## ZnBr2 (I-42d), (110) surface, 10.2 Å film
DFT-PBEsol results
valence band maximum below the vacuum level: 7.1 eV

## Ga2AsBi(110) (I-42d), 6.4 Å thick
HSE12s+SOC results
valence band maximum below the vacuum level: 4.7 eV

## In2Ga4As3Sb3(10-10) (P31m), 6.4 Å thick
hybrid DFT (HSE06) results
valence band maximum below the vacuum level: 5.4 eV

## Al2O3 (aluminium oxide) (P2_1/c), (010) surface plane, 18.0 Å thick
HSE12s results
valence band maximum below the vacuum level: 8.7 eV

## RaCd2P2 (P-3m1), (11-20) surface, 4.4 Å film
hybrid DFT (HSE06) results
valence band maximum below the vacuum level: 4.1 eV

## TlSe-type KInS2(100), 15.4 Å thick
MGGAC results
valence band maximum below the vacuum level: 6.7 eV

## Al2PAs (R-3m), (11-20) surface, 7.2 Å film
DFT (r2SCAN) results
valence band maximum below the vacuum level: 4.9 eV

## In3P2As (Cc), (010) surface, 6.3 Å film
hybrid DFT (HSE06) results
valence band maximum below the vacuum level: 5.5 eV

## KAsSeO6(11-20) (P312), 9.7 Å thick
hybrid DFT (HSE06) results
valence band maximum below the vacuum level: 8.4 eV

## Bi2SSe2(001) (Pnma), 5.8 Å thick
MS0 results
valence band maximum below the vacuum level: 5.3 eV

## InSbTe3 (Pnma), sheet, 2 layers
HSE06+D3(BJ) results
valence band maximum below the vacuum level: 5.3 eV

## InAl2P3 (indium aluminum phosphide) (Cc), (010) surface plane, 17.8 Å thick
WC results
valence band maximum below the vacuum level: 5.4 eV